DFT results

* formation of SiH(CH<sub>2</sub>)(CH<sub>3</sub>)<sub>2</sub> and OH from SiH(CH<sub>3</sub>)<sub>3</sub> and a free O atom via gas-phase abstraction: transition-state theory with Eckart tunneling on r2SCAN-D4//ωB97X-D3(BJ) base-10 logarithm of the limiting high-pressure rate constant k<sub>∞</sub> in cm³ molecule⁻¹ s⁻¹ at 100 °C -9.4, base-10 logarithm of the limiting high-pressure rate constant k<sub>∞</sub> in cm³ molecule⁻¹ s⁻¹ at 200 °C -9.7, base-10 logarithm of the limiting high-pressure rate constant k<sub>∞</sub> in cm³ molecule⁻¹ s⁻¹ at 300 °C -9.9, base-10 logarithm of the limiting high-pressure rate constant k<sub>∞</sub> in cm³ molecule⁻¹ s⁻¹ at 400 °C -10.1
* gas-phase adduct of ZrCl<sub>4</sub> with N<sub>2</sub>H<sub>4</sub> preceding protonolysis to Zr(NH<sub>2</sub>NH)Cl<sub>3</sub> and HCl, spin multiplicity 1: r2SCAN-D4//ωB97X-D3(BJ) (remark: not checked against measurements) H(298 K) − ΣH(free reactants, 298 K) -105.2 kJ/mol
* ordered Hf<sub>0.5</sub>Zr<sub>0.5</sub>O<sub>2</sub> [Cmmm, No. 65], interstitial silicon atom (Si<sub>i</sub>): r2SCAN with HSE06 band edges (remark: a lower state may be missing) zero-phonon line for hole capture in charge state -2 4.02 eV, structural relaxation energy after a defect of charge -2 captures a hole 0.90 eV, ⟨ħω⟩ (h⁺ capture, initial q = -2) 63 meV, lower limit on the Huang–Rhys factor for hole capture by a center of charge -2 14.2, classical barrier ΔE<sub>b</sub> for non-radiative hole capture in the -2 charge state 2.71 eV, emission linewidth at 300 K for hole capture by the -2 charge state 0.61 eV
* amorphous Si3N4 with 4.3 NH2 and 4.3 NH per nm², MoO2Cl2 adsorbed on a full inhibitor layer of dichlorodimethylsilane (bound by SiMe2Cl2 + H* → SiC2H6Cl* + HCl; 2.6 per nm²), less one molecule per cell,, 1.16 nm² cell, gas at 10 Pa: transition-state theory on r2SCAN+rVV10 (remark: not checked against measurements; one patch of a glass that a learned potential made; the slab has a lower form; with estimated vibrations) base-10 logarithm of the equilibrium fractional coverage of the intact adsorbate at 400 °C, without reactions -4.6
* elementary step star-C4(ads) → CCC(ads) + C(ads) on Ir(111), star-C4: three bare carbon atoms around a fourth: optB88-vdW//rev-vdW-DF2 (remark: the same calculation in rev-vdW-DF2 missed its lab check) forward barrier E<sub>a</sub>,fwd, referenced to the adsorbed reactant 0.72 eV
* gaseous RhCp(C2H4)2, name: (cyclopentadienyl)bis(ethylene)rhodium: ωB97M-V//ωB97X-D3(BJ) (remark: not checked against measurements; the ion is at best metastable) adiabatic electron affinity -0.10 eV, anion vertical detachment energy 0.56 eV
* formation of Si(OH)<sub>2</sub>(NH<sub>2</sub>)(SiH<sub>3</sub>) and H<sub>2</sub>O from SiH(OH)(NH<sub>2</sub>)(SiH<sub>3</sub>) and H<sub>2</sub>O<sub>2</sub> in aqueous solution, 1 mol dm⁻³ in pure water, undissociated forms, no explicit solvent: ωB97M-V/C-PCM//B3LYP-D4 (remark: checked against only a few measurements) free energy of reaction ΔG<sub>r</sub> (T = 25 °C) -441.4 kJ/mol
* methylated a-SiO<sub>2</sub> representing SiOCH, with surface densities of 2.8 nm⁻² for Si-CH<sub>3</sub> and 1.4 nm⁻² for OH, reaction O-H* + PH3 → O-PH2* + H2, 1.45 nm² of surface per supercell: rev-vdW-DF2//r2SCAN+rVV10 (remark: not checked against measurements; one patch of a glass that a learned potential made; the slab may have a lower form) final-state energy with products adsorbed, relative to reactants at infinite separation 0.09 eV, E(separated products) − E(separated reactants) 0.14 eV, energy cost of desorbing the volatile by-product 0.05 eV
* Si-doped GaN (P63mc, 1.39% of Ga sites substituted, 6.1×10²⁰ cm⁻³), periodic neutral impurities, r2SCAN lattice of the undoped host, spin-orbit coupling neglected: LAK on r2SCAN geometries (remark: the same calculation in HSE06 missed its lab check) calculated bandgap shift upon doping, measured between the host-like band edges -0.004 eV
* V_O defect in the TaN(001)–m-HfO<sub>2</sub>(001)–TaN(001) sandwich, interface 2, m-HfO<sub>2</sub> side, 8.9 Å from the electrode's surface plane, site bonded to 3 Hf, 7.5×10¹³ /cm²: r2SCAN (remark: one site in one model) formal charge state of the defect at the electrode's E<sub>F</sub> 0.00 e, smallest Hf-Hf separation across the vacancy 3.30 Å
* SiClOC(CH<sub>3</sub>)(CHC(CH<sub>3</sub>)(O))(ads) → SiOC(CH<sub>3</sub>)(CHC(CH<sub>3</sub>)(O))(ads) + Cl(ads) on NiSi(111) (Ni/Si-terminated): harmonic transition-state theory on r2SCAN+rVV10//rev-vdW-DF2 (remark: the same calculation in rev-vdW-DF2 missed its lab check on barriers) log10 of the forward rate constant in s⁻¹ at 200 °C 5.1, log10 of the forward rate constant in s⁻¹ at 300 °C 6.4, log10 of the forward rate constant in s⁻¹ at 400 °C 7.4
* otherwise H-covered Si(001)-2×1, strained by −1.5% in its plane, reaction Cl* + H* → HCl(g) (recombinative desorption) at the two atoms of one dimer (Si-Cl and Si-H), 2.29 nm² cell: ωB97M-V//r2SCAN+rVV10 (remark: r2SCAN+rVV10 missed its lab check on barriers; the saddle may be that of another motion) activation energy 2.84 eV, reverse activation energy from the adsorbed products 0.00 eV, overall reaction barrier, maximum energy rise from any state to a subsequent state, including product desorption 3.17 eV
* non-crystalline Al<sub>2</sub>O<sub>3</sub> layer over a non-crystalline In<sub>3</sub>GaZn<sub>2</sub>O<sub>8</sub> underlayer, Zn atom (bonded to 3 O at 1.94 to 2.00 Å and 1 In at 2.75 Å; 2.1 Å from the defect's centre; 1.5 Å into the amorphous In3GaZn2O8 from the interface) at an O vacancy with added 2 H (charge +2; 2.0 Å into the amorphous In3GaZn2O8 from the interface) in a stack: HSE06 ΔSCF (remark: atoms' shifts narrowly missed their lab check; one small model of the interface; includes a wider rearrangement of the stack; the passivant doesn't stay bonded at the defect) Zn 2p core-level shift relative to the same atom in the defect-free structure 0.53 eV
* amorphous mixed oxide of indium, gallium and zinc in the atomic proportions 1:2:1, Ga atom (bonded to 4 O at 1.84 to 2.00 Å), pristine, quenched model 2: LAK on r2SCAN geometries (remark: such values missed their lab check; a learned potential made the glass) ⁷¹Ga C_Q 25.5 MHz
* AlHCl₂* → AlCl₂* + H* on Al/Ir-terminated IrAl(110): harmonic transition-state theory on r2SCAN+rVV10//rev-vdW-DF2 (remark: the same calculation in rev-vdW-DF2 missed its lab check on barriers) log10(k<sub>rev</sub>/s⁻¹) at 300 °C, per site at unit coverages 11.8, log10 of the reactive sticking coefficient at 300 °C 0.0
* the gas-phase reaction TaO(NMe2)3 → Ta(O)H(NMe2)2 + MeN=CH2: PBE0-D3(BJ) (remark: not checked against measurements) ΔH_298K for the reaction 196.0 kJ/mol, reaction entropy at 298 K and 1 bar 177 J/(mol K)
* Cl at a subsurface interstitial site of Si-terminated tetragonal WSi<sub>2</sub>(112), 1.2 Cl nm⁻², minimum-energy site for 2.15 Å ≤ depth ≤ 4.3 Å: r2SCAN+rVV10 on rescaled rev-vdW-DF2 geometries (remark: the same calculation in rev-vdW-DF2 missed its lab check on pure metals; metastable, as a structure with a displaced host atom lies lower) E<sub>abs</sub> of Cl (gas ref. HCl − 0.5 H<sub>2</sub>, exothermic negative) 8.74 eV, energy relative to adsorbed Cl 10.44 eV
* interstitial C at the Σ3 (111)[1-10] symmetric tilt grain boundary in CsCl-type RuAl, 3.24 solute atoms per nm²: r2SCAN + Landauer transport (remark: this method missed its lab check on pure metals' clean boundaries; the solute hardly binds there; the solute's site lies off the boundary plane; the functionals differ widely on the added resistance; may not be converged) segregation-induced change in GB specific resistance 0.040 fΩ m², areal resistance 1.55 fΩ m², electron reflection coefficient R (mean) 68.2 %, Landauer–Büttiker conductance per unit area 0.4407 ×10¹⁵ S/m²
* the reaction cyclo[CCH(O)CHCHCHCH]* → cyclo[CCCH(O)CHCHCH]* + H* on Ru(10-11): harmonic transition-state theory on rev-vdW-DF2 (remark: this method missed its lab check on barriers) log10 of the forward rate constant in s⁻¹ at 200 °C 9.2, log10 of the forward rate constant in s⁻¹ at 300 °C 9.9, log10 of the forward rate constant in s⁻¹ at 400 °C 10.4, log10(k<sub>rev</sub>/s⁻¹) at 300 °C, per site at unit coverages 8.5
* CoSi<sub>2</sub>(110), Co/Si-terminated: C<sub>2</sub>H<sub>6</sub>* → 2 CH<sub>3</sub>*: harmonic transition-state theory on r2SCAN+rVV10//rev-vdW-DF2 (remark: the same calculation in rev-vdW-DF2 missed its lab check on barriers) log10 of the forward rate constant in s⁻¹ at 200 °C -14.7, log10 of the forward rate constant in s⁻¹ at 300 °C -10.2, log10 of the forward rate constant in s⁻¹ at 400 °C -7.0, log10(k<sub>rev</sub>/s⁻¹) at 300 °C, per site at unit coverages -11.5, log10 of the reactive sticking coefficient at 300 °C -21.8
* gaseous ClCN⁻, doublet, anion of: cyanogen chloride: ωB97X-D3(BJ) zero-point energy 0.162 eV
* amorphous oxide of In and Zn in the atomic ratio 5:1, In atom (bonded to 5 O at 2.08 to 2.26 Å), pristine, quenched model 1: HSE06 on r2SCAN geometries (remark: such values missed their lab check, which had only other elements; a learned potential made the glass) ¹¹⁵In C_Q 316 MHz
* amorphous InGaZnO4 (cooled at 270 K/ps), Zn atom (neighbours O at 1.91 and 1.96 Å; H at 1.55 Å; nearest metal Zn at 3.03 Å; 1.55 Å from the defect) at interstitial H (charge -1; as H on metal; nearest metals Zn at 1.6 Å, Ga at 2.4 Å, Ga at 2.6 Å, Zn at 3.3 Å and Zn at 3.4 Å): r2SCAN ΔSCF (remark: not checked against measurements; a learned potential made the glass; usually not the lowest form at this charge; includes a lasting rearrangement of the glass; without the cell's charged background, about 0.2 eV higher per unit of positive charge) ΔE<sub>B</sub>(Zn 2p) with respect to the pristine-film Zn average 0.37 eV
* H-decorated O vacancy near the interface of amorphous HfO<sub>2</sub> on amorphous SiO<sub>2</sub>, 0.3 Å from interface 1 on the amorphous HfO<sub>2</sub> side: HISS (remark: one site in one model; a lower structure may be missing; the passivant doesn't stay bonded at the defect; includes a wider rearrangement of the stack; not checked against measurements) H binding energy at fixed charge state q = +2 (free-atom reference, positive = bound) -0.36 eV, detachment energy of hydrogen as a free atom when the Fermi level lies at the valence band edge of amorphous HfO<sub>2</sub> 5.58 eV